DFT results

With RPBE on r2SCAN geometries, we obtain for vacancy-mediated migration of magnesium in Ta₂C (P-3m1, No. 164) (substituting for Ta, as a complex with a vacant Ta site) (remark: not checked against measurements; activation energies built on it missed their lab check) a migration energy in the (001) plane of 3.65 eV, an upper bound on the barrier to 3D long-range migration, E_m of 6.14 eV and a highest transition-state energy among the impurity hops, referenced to the ground-state impurity–vacancy complex of 2.59 eV.
Calculations on vacancy-mediated migration of iron in HfN (Fm-3m, No. 225) (substituting for Hf, as a complex with a vacant Hf site) with r²SCAN (remark: not checked against measurements; activation energies built on it missed their lab check) yield a migration energy for three-dimensional diffusion of 3.19 eV and a highest transition-state energy among the impurity hops, referenced to the ground-state impurity–vacancy complex of 3.19 eV.